crystal  space group  case  theory  remark  result
zirconium silicide ZrSi2  Cmcm  vacancy-mediated migration of yttrium, substitutional on the Zr site, bound to V_Zr, lattice parameters c < a < b  PBEsol on r2SCAN geometries  the same calculation in r2SCAN missed its lab check  diffusion activation energy at constant vacancy concentration 5.26 eV
ordered Sc0.125Al0.875N  Cm  manganese at an interstitial site, ordered alloy  r2SCAN meta-GGA  a lower state may be missing  number of unpaired electrons (q = +4) 3; number of unpaired electrons (q = +3) 2; number of unpaired electrons (q = +2) 1; number of unpaired electrons (q = +1) 0.0; number of unpaired electrons (q = -1) 2; on-site magnetic moment of Mn in the +4 charge state, integrated over the PAW sphere 2.65 Bohr magnetons
otherwise bare AlSb(110)  -  reaction PH3(g) + CH3* → PH2* + CH4(g) (exchange with a surface group; the molecule's H atom bonds to the surface group's C atom, and the rest of the molecule stays on the surface) at a surface Al atom, H adsorbed on a neighbouring Sb atom, 1.61 nm² slab cell  ωB97M-V//r2SCAN+rVV10  not checked against measurements  adsorption energy of the reactant before it reacts (negative values mean binding) -1.06 eV; E(separated products) − E(separated reactants) -0.27 eV; energy of reaction from isolated reactants to adsorbed products, before any product desorbs -0.58 eV; desorption energy E_des (gaseous product) 0.31 eV
reaction Al(N(CH3)2)3* + ZrCp2Cl2* → Al(N(CH3)2)3Cl* + ZrCp2Cl* on Al-terminated D023-ZrAl3(110)  -  -  RPBE//rev-vdW-DF2  -  activation energy Ea (reference: reactants adsorbed separately) 1.75 eV
gallium arsenide GaAs  -  sulfur-on-arsenic substitution next to a missing gallium atom, charge 0, spin 1, about Cs symmetry, nucleus: As with 4 Ga at 2.45 to 2.48 Å, 4.11 Å from the atom with the most spin, mean of 2 alike  DD-PBE0 on HSE06 geometries  the ground state is unsure  eQV_zz/h at the ⁷⁵As nucleus 14.0 MHz; Voronoi spin population of the atom 0.042 electrons
ZnInGaO4  R3m  Zr on In's site, ordered model, charge +1, no free-carrier scattering, 1e20 defects/cm³, 300 K, relaxation-time approximation  r2SCAN + T-matrix and Boltzmann transport  this method missed its lab check on dopants that give free carriers; the defect's scattering is probably a little low; the change in the bonds probably reaches beyond the atoms calculated; the real, disordered material conducts heat much less well  MFP below which phonons contribute 50% of the lattice thermal conductivity 170 nm
hafnon (HfSiO4)  -  tin-on-hafnium substitution, charge -1, spin 1/2, about D2d symmetry, nucleus: Hf with 8 O at 2.08 to 2.32 Å, 3.61 Å from the atom with the most spin, mean of 4 alike  HSE06 hybrid DFT  this charge is never the stable one; the isotropic part lacks core polarization  A_iso(¹⁷⁷Hf) -1.62 MHz; dipolar ¹⁷⁷Hf hyperfine coupling constant T (A∥ = a_iso + 2T) 0.03 MHz
amorphous multicomponent oxide with In, Ga and Zn cations in a mole ratio of 1:2:1  -  12 O atoms (those within 4 Å of the defect) at an O vacancy holding one H (charge +1; as H on metal; the missing O was bonded to 2 Ga and 1 Zn; nearest metals Ga at 1.6 Å, Zn at 2.6 Å, Ga at 2.7 Å, Ga at 2.9 Å and Ga at 3.1 Å)  r2SCAN meta-GGA  not checked against measurements; a learned potential made the glass; without the cell's charged background, about 0.2 eV higher per unit of positive charge  initial-state contribution to the mean oxygen 1s binding-energy shift from the same atoms in the absence of the defect 0.13 eV
hydroxylated anatase TiO2(001), with 4.7 terminal OH per nm²  -  surface O atom (bonded to H and Ti, and to Al of the adsorbate; donating an H bond to O; level with the adsorbate-free surface's top heavy atom) beside intact adsorbed AlMe3, coverage 0.78 per nm²  r2SCAN+rVV10  the real surface's full reconstruction is left out; at best metastable, as a reacted form is lower  O-H bond distance 1.02 Å; O-Ti bond distance 1.85 Å; r(O_surf–Al_ads) 1.93 Å; H···O distance of the donated hydrogen bond 1.49 Å
bilayer of α-In2Se3-type Al2Se3 (fourfold side down) on α-In2Se3-type Al2Se3 (fourfold side up) in AcBbA AbBcA stacking  -  stacking listed bottom to top, anions in uppercase  optB86b-vdW  not checked against measurements; sensitive to the choice of valence shells  E − E(AcBbA BcCaB) 69.61 meV per unit cell; van der Waals gap (distance between facing atomic planes) 3.891 Å
a Ga dangling bond (backed by three As) near the interface of HfO2 on GaAs(110)  -  1.0 Å into the GaAs from interface 2, the lower (110) face of GaAs against HfO2, total charge 0, reaction: Ga• + NH3 → Ga-NH2 + H  HISS  one path at one site in one model; the released atom ends up bonded, not free; not checked against measurements  barrier height for the reverse reaction 1.12 eV
C on O's site with added H near the interface of amorphous Al2O3 on amorphous InGa3Zn2O8  -  1.8 Å into the amorphous InGa3Zn2O8 from interface 1  r2SCAN meta-GGA  one site in one model; includes a wider rearrangement of the stack; an unsure charge correction; its depth differs with its charge; the passivant doesn't stay bonded at the defect; not checked against measurements  ΔE_pass relative to H2 molecules, EF at mid-gap of a-InGa3Zn2O8 (negative = exothermic) -0.69 eV
ordered Hf0.5Zr0.5O2  Pc  carbon-on-oxygen substitution next to an yttrium-on-hafnium substitution, polar orthorhombic phase, Hf and Zr in alternate (001) planes, charge 0, spin 1/2, on the O site with 2 Hf and 2 Zr at a mean 2.19 Å, about C1 symmetry, nucleus: O with 2 Zr at 2.03 to 2.17 Å and 1 Hf at 2.11 Å, 2.69 Å from the atom with the most spin  HSE06 hybrid DFT  this charge is never the stable one  PAW-sphere p spin population of the atom 0.023 electrons
Si0.5Ge0.5(001)-(2×1) at the Si in-plane lattice parameter (ε = −2.0%), otherwise clean  -  reaction OH* → O* + H* (decomposition of an adsorbed fragment; the group's H moves to a surface Si atom that is two bonds from its site, and its O atom bonds to a surface Ge atom that is bonded to its site) at the two atoms of one dimer (Si-OH and Si-H), 2.36 nm² supercell  transition-state theory on rev-vdW-DF2//r2SCAN+rVV10  r2SCAN+rVV10 missed its lab check on barriers; one random arrangement of the alloy  common logarithm of the reaction rate constant over the barrier (s⁻¹) at T = 400 °C 3.2; common logarithm of the reaction rate constant over the barrier (s⁻¹) at T = 600 °C 5.4; common logarithm of the reaction rate constant over the barrier (s⁻¹) at T = 800 °C 6.7; common logarithm of the reaction rate constant over the barrier (s⁻¹) at T = 1000 °C 7.7
HfO2  Pca21  C on O's site next to C on O's site, charge 0, at a 4-fold site of O, C1 symmetry, local vibrational mode: the highest of 2, mainly a stretch of C-C  r2SCAN meta-GGA  its lab check passed, but had no case like this  harmonic vibrational frequency 1368 cm^-1; harmonic frequency with both ¹²C atoms of the defect replaced by ¹³C 1314 cm^-1
(CH3)2NNH2 on Ru(0001) with 2.0 preadsorbed CH2CHCHCH2 per nm²  -  supercell area of 1.02 nm²  rev-vdW-DF2  -  shortest N-Ru distance (adsorbate N, surface Ru) 2.20 Å; longest intra-adsorbate C-N bond length 1.48 Å; N–N bond distance in the adsorbate 1.48 Å
Mo at the Rh(111)/TiN(001) coincidence interface  -  solute occupying the most open Rh site, one per 1.00 nm², surface cells matched 16:11, rotated by 4.3°, TiN strained 2.4% and -0.8%  r2SCAN meta-GGA  not checked against measurements; an idealized interface, with no sites tried inside the TiN  segregation energy relative to a substitutional site in bulk Rh (negative = favorable segregation) -0.05 eV
C  Fd-3m  substitutional silver impurity, charge +2, spin 1/2, about C3v symmetry, nucleus: Ag with 12 C at 1.89 to 2.56 Å, part of the defect, 1.89 Å from the atom with the most spin  PBEsol on HSE06 geometries  -  Voronoi spin population of the atom 0.140 electrons
an extra Ar atom in amorphous WSi2  -  in one cell, at the most stable site, with nearby atoms Si 2.72, Si 2.78, Si 2.86, Si 2.92, Si 3.05, Si 3.13, Si 3.37, W 3.37, Si 3.40, Si 3.42, Si 3.43, W 3.44, W 3.63, W 3.70, W 3.72, W 3.73, W 4.07, W 4.19 Å away, without zero-point energy  PBEsol on rescaled r2SCAN geometries  not checked against measurements; a site's energy may be too low, if the glass itself settled; a most stable site has a host atom moved to another place, and a lower one may have been missed; a learned potential made the glass  ΔE_sol,min per atom (Ar gas reference) 3.46 eV
reaction Rh(acac)(cod)* → Rh(CH3C(O)CHC(CH2)O)(cod)* + H* on Rh(211) precovered with 5.6 Al per nm²  -  1.78 nm² cell, acac: acetylacetonate, cod: 1,5-cyclooctadiene  RPBE//rev-vdW-DF2  it may split as it lands  barrier height from the adsorbed reactant to the transition state 0.56 eV
solid W(C12H21N2)2(NtBu)O (C12H21N2 has SMILES Cc1c(C(C)(C)C)n[n-]c1C(C)(C)C)  -  molecular crystal, SG P-1, 4 f.u./primitive cell, hypothetical packing modeled on the Mo analog  rev-vdW-DF2  -  volumetric mass density 1.444 g/cm3
dissociation of adsorbed Si2H6 into 2 adsorbed SiH3 on the Si-terminated Mo3Si(110) surface precovered with 7.4 Br per nm²  -  supercell area of 1.35 nm²  optB88-vdW//rev-vdW-DF2  not checked against measurements; the layer rearranges into a higher form than its reference, and a lower one may exist; an adsorbed state may be short-lived  energy of reaction with all species adsorbed separately 1.07 eV
(100)-oriented orthorhombic Hf0.5Zr0.5O2 on amorphous SiO2  -  Zr atom (bonded to 1 H at 2.00 Å and 6 O at 2.06 to 2.20 Å; bonded to the added H; 1.6 Å into the orthorhombic Hf0.5Zr0.5O2 from the interface) at an O vacancy with added 2 H (charge +2; at the interface) in a stack  PBEsol ΔSCF on HSE06 geometries  atoms' shifts narrowly missed their lab check; one small model of the interface; the alloy is an ordered stand-in  ΔEB(Zr 3d) relative to the same atom in the defect-free system 0.69 eV; initial-state Zr 3d binding energy shift relative to the same atom in the defect-free structure 0.83 eV; core-hole screening contribution to the Zr 3d shift with respect to the same atom in the absence of the defect -0.14 eV
monoclinic ZrO2  -  magnesium-on-zirconium substitution next to a titanium-on-zirconium substitution, most stable configuration of each charge state  HSE06 hybrid DFT  the pair may not be bound; its two charges lie on unlike sites or axes; not checked against measurements  charge-state transition level (2−/3−) referenced to the VBM 4.30 eV; rate of change with pressure of ET − EV for the (-2/-3) level 20 meV/GPa; d(EC − ET)/dp, -2/-3 level -24 meV/GPa
reaction AlH3(N(CH3)3)* → AlH2(N(CH3)3)* + H* on Al/Ir-terminated IrAl(110) precovered with 9.8 F per nm²  -  supercell area of 1.02 nm²  rev-vdW-DF2  this method missed its lab check on clean surfaces' barriers; the layer has a lower arrangement that the search missed; the surface itself rearranges; counts from the reactant's rearranged layer; the top may be too high, as its layer is in a higher form than the reactant's; the search may have missed a lower arrangement of the layer; may include a further rebuilding of the surface  transition-state energy relative to the gas-phase reactant -4.52 eV
Nb  Im-3m  brittle cleavage on a (110) plane containing an interstitial hydrogen layer, hydrogen sheet concentration 3.24/nm², equivalent to 1 in every 4 primitive planar cells, neutral supercell, split at an interlayer distance of 2.34 Å  r2SCAN meta-GGA  not checked against measurements  Griffith work of fracture after relaxation (both fracture surfaces together) 4.17 J/m^2
Sr single atom + V_S(top) in free-standing 1T-HfS2 monolayer  -  -  RPBE on r2SCAN+rVV10 geometries  not checked against measurements; the path didn't fully converge; assumes that the spin changes freely  Eb(top→bottom) through the sheet, referenced to the landing site 3.26 eV; Eb(bottom→top) through the sheet, referenced to the landing site 2.89 eV
amorphous indium gallium oxide with an atomic In:Ga ratio of 1:5  -  O atom (neighbours Ga at 1.84 Å (which has 5 O), Ga at 1.92 Å (5 O), In at 2.07 Å (5 O)), melt-quench model no. 1, without defects, 1 eV smearing, energy calibration from the experimental ZnO peak position  LAK with a full core hole on r2SCAN geometries  not checked against measurements; a learned potential made the glass  σ_peak (O K-edge absorption, 1st of 3 peaks) 1.18 Mb; O K-edge absorption cross section at the 2nd of 3 peaks 0.80 Mb; σ_abs at the 3rd of 3 O K-edge peaks 0.63 Mb
amorphous multicomponent oxide with In, Ga and Zn cations in a mole ratio of 1:3:2  -  In atom (bonded to 5 O; 2.78 Å from the defect) at interstitial H (charge +1; as a hydroxyl; nearest metals Zn at 2.5 Å, Zn at 2.5 Å, In at 2.6 Å, In at 2.7 Å and In at 2.8 Å)  HSE06 on r2SCAN geometries  such values missed their lab check, which had only other elements; a learned potential made the glass  quadrupole coupling constant C_Q of ¹¹⁵In 228 MHz
Si-N bond-breaking reaction in wet etching of silicon nitride by aqueous F⁻ (cluster model SiF3-N(SiH3)2)  -  6 additional explicit H₂O, etchant at 1 mol L⁻¹, alternative pathway (associative) rather than the lowest found  ωB97M-V/SMD//B3LYP-D4  this method missed its lab check; rough, as a constrained structure stands in for a saddle; ωB97M-V's Si-N barriers are far below those from measured etch rates  Gibbs free energy of activation ΔG‡ at 25 °C for the greatest climb from the reactants or any previously reached minimum 53.2 kJ/mol
the (11-21)[1-100] symmetric tilt grain boundary in hcp Ti  -  pulled along its normal at 0 K with the lateral lattice held, 36-site bicrystal 5.1 Å across at its narrowest with boundaries 13 Å apart, 520 eV cutoff, strain counted from the clean bicrystal's length  r2SCAN meta-GGA  a lower structure of the boundary may exist; the cell's two boundaries interact  most-stretched Ti–Ti bond length at peak stress 3.93 Å; largest inscribed-sphere radius at maximum stress, to the nearest nucleus 2.2 Å; largest lateral slip between neighbouring atoms at the highest stress 0.7 Å
amorphous In2O3  -  O atom (bonded to 4 In at 2.13 to 2.51 Å), defect-free, quenched sample 7  LAK on r2SCAN geometries  such values missed their lab check; a learned potential made the glass  oxygen-17 quadrupolar coupling C_Q 2.99 MHz